Calculated properties

crystal; symmetry; system; functional; remark; result
Rb2NaMnF6; I4/mmm, tetragonal; (100) face, 11.7 Å film; PBEsol; -; valence band maximum below the vacuum level 4.72 eV
wolframite-type NiMoO4; P2/c; Rh substituting for Mo, 1 in 8; r²SCAN; not the ground state; "total spin moment m_s of the cell 15 μB; largest local spin magnetic moment μ_spin 1.636 μB"
IrPdGe; P4/nmm, tetragonal; (100) face, 3.8 Å film; r²SCAN; -; mean density of states in a window of roughly ±0.2 eV centred on E_F 0.915 states/eV per atom
AlIn8As9; Cm, monoclinic; close pair; HISS; doubtful: it includes the strain energy of another functional's geometry; E_int of the pair (< 0 for attraction) -0.003 eV
CoCu; R-3m, rhombohedral; (11-20) face, 3.7 Å film; r²SCAN+rVV10; doubtful; spin polarization around the Fermi energy -50.38 %
Ba3NiO5; I4/mcm; N substituting for O (next to 6 Ba), 1 in 20; PBEsol+DMFT; -; "maximum dynamically screened moment of a d shell in the paramagnetic state 2.156 μB; largest equal-time local magnetic moment of any d shell 2.280 μB"
Pb4S2SeTe; C2/m, monoclinic; (100) face, 7.0 Å film; r²SCAN; -; valence band maximum below the vacuum level 5.35 eV
Li2Tl; Cmcm; Ag substituting for Tl, 1 in 12; r²SCAN; -; substitution energy E_sub 0.41 eV
KAgRuF6; P312; neutral He interstitial, 27-atom cell; PBEsol; -; "theoretical largest energy gap near the Fermi level 1.896 eV; theoretical energy gap between occupied and unoccupied states 0.060 eV"
Ba3Ru2BiO9; P-3m1, trigonal; -; optB86b-vdW; -; mean density of states in a window of roughly ±0.4 eV centred on E_F 0.583 states/eV per atom
MgMo2Si2; P4/mbm, tetragonal; -; TM; -; mean density of states in a window of roughly ±0.2 eV centred on E_F 0.186 states/eV per atom
Sc3AgIn2; P4/mmm, tetragonal; (110) face, 9.5 Å film; HSE06; doubtful: it includes the strain energy of another functional's geometry; surface formation energy 1.14 J m⁻²
barium indate; C2/m, monoclinic; K_Ba center, 12.5% K; PBEsol; -; theoretical energy gap between occupied and unoccupied states 0.307 eV
Ta5Si3; Fmmm; Cd substituting for Ta (4-fold site), 1 in 20; r²SCAN+SOC; doubtful: it includes the strain energy of another functional's geometry; substitution energy E_sub 3.41 eV
CaNi2In2; C2/m, monoclinic; (010) face, 7.9 Å film; PBEsol; -; theoretical band gap 0.00 eV
CaOBr; -; Se substituting for Br in a sheet, 1 in 8; AM05; doubtful; workfunction 6.70 eV